Calculated properties

r2SCAN predicts that the (001) surface of tetragonal NbRu (Nb termination above Ru) has a vacuum work function of 3.98 eV.
r2SCAN gives the (111) surface of MgAg2Ga (space group Fm-3m, cubic) (Ag termination above Ga) a vacuum work function of 3.89 eV.
r2SCAN gives the (001) surface of Y6C3S2 (space group C2/m, monoclinic) (half a plane of S termination above 3 Y) a vacuum work function of 3.93 eV.
r2SCAN predicts that the (01-12) surface of Pd3Se2 (space group R32) (ending in half a plane of Se over Pd) has a vacuum work function of 5.11 eV.
r2SCAN predicts that the (011) surface of Hf3B4 (space group Immm, orthorhombic) (half a plane of Hf termination above Hf and B) has a vacuum work function of 3.56 eV.
r2SCAN gives the (001) surface of YbPdGa (space group Pnma, orthorhombic) (Ga termination above Pd) a vacuum work function of 4.01 eV.
r2SCAN predicts that the (101) surface of AlV2O4 (space group I4_1/amd, tetragonal) (Al termination above 4 O) has a vacuum work function of 3.79 eV.
r2SCAN predicts that the (10-10) surface of SrLaZn2Si2 (space group P-3m1) (ending in half a plane of SrLa over ZnSi) has a vacuum work function of 2.08 eV.
r2SCAN predicts that the (0001) surface of ErCuGe (space group P6_3mc, hexagonal) (half a plane of Er termination above Ge) has a vacuum work function of 2.35 eV.
r2SCAN predicts that the (110) surface of ScZn12 (space group I4/mmm) (ending in half a plane of Zn over 2 Zn and 2 Zn) has a vacuum work function of 4.46 eV.
r2SCAN predicts that the (100) surface of TbCo2In (space group Pmma, orthorhombic) (half a plane of Co termination above TbCoIn) has a vacuum work function of 3.88 eV.
r2SCAN predicts that the (001) surface of LaPt2Si2 (space group P4/nmm, tetragonal) (half a plane of La termination above Si) has a vacuum work function of 1.97 eV.
r2SCAN predicts that the (110) surface of NbNiB (space group Cmcm, orthorhombic) (Nb termination above Ni) has a vacuum work function of 3.59 eV.
r2SCAN gives the (100) surface of ScNb2Al4 (space group I4/mmm, tetragonal) (2 Al termination above ScNb2) a vacuum work function of 4.42 eV.
r2SCAN gives the (10-11) surface of CaSc3(BO3)4 (space group R32, rhombohedral) (O termination above O and Sc) a vacuum work function of 6.50 eV.
r2SCAN predicts that the (10-11) surface of Zr5AlSn3 (space group P63/mcm) (ending in Sn over Zr) has a vacuum work function of 3.88 eV.
r2SCAN predicts that the (101) surface of LaCr4Al8 (space group I4/mmm, tetragonal) (LaCr2Al2 termination above Al) has a vacuum work function of 3.59 eV.
r2SCAN gives the (10-10) surface of Zr3O (space group R-3c, rhombohedral) (Zr3O termination above Zr3O) a vacuum work function of 3.08 eV.
r2SCAN predicts that the (100) surface of IrCuZn2 (space group P4/mmm) (ending in CuZn over IrZn) has a vacuum work function of 4.29 eV.
r2SCAN gives the (11-20) surface of Lu6FeSb2 (space group P-62m, hexagonal) (2 Lu termination above FeSb2) a vacuum work function of 3.18 eV.
r2SCAN predicts that the (110) surface of rock-salt zirconium monoarsenide (half a plane of ZrAs termination above ZrAs) has a vacuum work function of 3.76 eV.
r2SCAN gives the (100) surface of GdMg3 (space group Fm-3m, cubic) (GdMg termination above 2 Mg) a vacuum work function of 3.24 eV.
r2SCAN predicts that the (110) surface of rock-salt hafnium mononitride (space group Fm-3m, cubic) (HfN termination above HfN) has a vacuum work function of 3.78 eV. In the lab, HfN (Fm-3m) shows a work function of 3.7 eV.
r2SCAN gives the (100) surface of HoPdGa (space group Pnma, orthorhombic) (half a plane of Ho termination above Ga) a vacuum work function of 3.47 eV.
r²SCAN+rVV10 gives the (10-1) surface of La5YP6 (space group C2/m) (ending in La5YP6 over La5YP6) a vacuum work function of 3.84 eV.
r2SCAN gives the (001) surface of Ca2PdPtSn4 (space group Amm2) (ending in Ca over 2 Sn and Pt) a vacuum work function of 2.96 eV.
r2SCAN predicts that the (210) surface of vanadium (V) (space group Pmma, orthorhombic) (V termination above V) has a vacuum work function of 4.83 eV. In the lab, V (bcc, Im-3m) shows a work function of 4.3 eV (photoelectric emission).
r2SCAN gives the (001) surface of Sr2Ir3CuGa4 (space group P-4m2, tetragonal) (Sr termination above Ir) a vacuum work function of 2.29 eV.
r2SCAN predicts that the (001) surface of Sr6FeIr2O12 (space group C2/m, monoclinic) (3 O termination above 3 Sr) has a vacuum work function of 2.75 eV.
r2SCAN predicts that the (100) surface of half-Heusler yttrium platinum antimonide (YSb termination above Pt) has a vacuum work function of 3.02 eV.
r2SCAN predicts that the (010) surface of Ru5Si3 (space group Pbam) (ending in Ru over Si) has a vacuum work function of 4.63 eV.
r2SCAN predicts that the (010) surface of LaNi4Sn (space group Cmmm, orthorhombic) (Ni termination above 2 Ni) has a vacuum work function of 5.07 eV.